DFT results

Calculations on the (100) surface plane of scandium bismuth oxide (Sc₄Bi₂O) in I4/mmm (film 8.6 angstroms in thickness) with r2SCAN meta-GGA yield an E_vac − EF of 3.5 eV.
Calculations on a sheet of Ga2TeSe in Pnma (1 layer) with HSE06+D3 (remark: doubtful) yield a hole effective mass mh* harmonically averaged over directions of 2.629 m0.
With GGA-PBEsol, we obtain for Pb_Ga in LaZrNi₄Ga₂ intermetallic in P-6m2 (1 out of 8) a substitutional energy of 1.3 eV.
With HSE06 hybrid DFT, we obtain for neutral V_S (site 3 of 3) in a sheet of Mo1 S3 Se1 W1 (36-atom simulation cell, with respect to the elemental phases) an E_f of 3.2 eV.
Calculations on a neutral Nb vacancy (next to 3 S and 3 Se) in Nb2Sn2S7Se in P3m1 (36-atom cell) with vdW-DF2 yield a D(E) averaged from about 0.4 eV below to about 0.4 eV above EF of 0.281 states/eV per atom.
Calculations on the (001) surface of Ta3Nb8 in C2/m (18.6 Å film) with SOGGA yield a computed band gap of 0.0 eV.
Calculations on the C1 Ge6 Si1 (11-20) surface in R3m (film 5.7 angstroms in thickness) with rev-vdW-DF2 yield a D(E) averaged from about 0.2 eV below to about 0.2 eV above EF of 0.288 states/eV per atom.
Calculations on a neutral Sb vacancy (next to 3 Sn) in BaGaSnSb3 in P21/m (24-atom cell, from the pure elements) with SevenNet-0 (machine-learned potential) yield an E_f of 0.4 eV.
With r2SCAN meta-GGA, we obtain for a neutral O interstitial in Pb2SnS2Se in Pm (24-atom cell, from the pure elements) an E_f of -1.0 eV.
Calculations on the (101) surface plane of V₄MoMn₅ intermetallic in P4/mmm (film 11.2 angstroms in thickness) with HISS yield a computed band gap of 0.0 eV.
Calculations on AuCu₂Zn intermetallic in I4/mmm with HSE06 hybrid DFT yield a computed band gap of 0.0 eV.
With r2SCAN meta-GGA, we obtain for a neutral Ge vacancy in CaRh2Ge2 in I4/mmm (25-atom cell) a D(E) averaged from about 0.4 eV below to about 0.4 eV above EF of 0.405 states/eV per atom.
With mBEEF, we obtain for As_P in Ag1 P1 S4 Zn1 in I-4 (1 out of 5) (remark: doubtful: it includes the strain energy of another functional's geometry) a substitutional energy of 0.9 eV.
With HSE06 hybrid DFT, we obtain for Ir_Pt in Pt₂CuAl₂ intermetallic in P4/mbm (1 out of 12) (remark: doubtful: it includes the strain energy of another functional's geometry) a substitutional energy of 0.3 eV.
With HSE06 hybrid DFT, we obtain for barium iridium platinum germanide (Ba₂IrPt₃Ge₄) in P-4m2 a D(E) averaged from about 0.4 eV below to about 0.4 eV above EF of 0.443 states/eV per atom.
With HSE06 hybrid DFT, we obtain for neutral Nb_Zr (next to 6 N) in C1 N4 Nb1 Zr4 in R-3m (30-atom simulation cell, with respect to the elemental phases) (remark: doubtful: it includes the strain energy of another functional's geometry) an E_f of 1.3 eV.
Calculations on P substituting for Cu in delafossite CuAlO2 in R-3m (1 in 13) with sX-LDA (remark: doubtful) yield a computed maximum bandgap in the neighbourhood of the Fermi energy of 1.610 eV.
With HSE06 hybrid DFT, we obtain for In2Al5P3Sb4 in R3m a computed maximum bandgap in the neighbourhood of the Fermi energy of 0.524 eV and a computed ε(lowest unoccupied) − ε(highest occupied) of 0.524 eV.
With v2-sregTM, we obtain for TaW2MoGe8 in Pm a D(E) averaged from about 0.4 eV below to about 0.4 eV above EF of 0.302 states/eV per atom.
Calculations on neutral Sn_Se (site 3 of 8) in titanium tin platinum selenide (TiSn₂PtSe₈) in P1 (24 atoms per supercell) with vdW-DF2 yield a D(E) averaged from about 0.4 eV below to about 0.4 eV above EF of 0.310 states/eV per atom.
Calculations on Ti₂VPd intermetallic in Ama2 with HSE12s yield a D(E) averaged from about 0.4 eV below to about 0.4 eV above EF of 0.691 states/eV per atom.
With r2SCAN meta-GGA, we obtain for the (100) surface plane of hafnium nickel silicide (HfNiSi₂) in P4/nmm (film 7.3 angstroms in thickness) a computed band gap of 0.0 eV.
With r2SCAN meta-GGA, we obtain for the (110) surface plane of RuPtNiAl₃ intermetallic in P4mm (film 4.3 angstroms in thickness) a γ_surf of 1.9 J/m^2.
With r2SCAN meta-GGA, we obtain for the Cd3 S1 Se2 (10-10) surface in P6₃mc (film 7.3 angstroms in thickness) a computed band gap of 1.8 eV.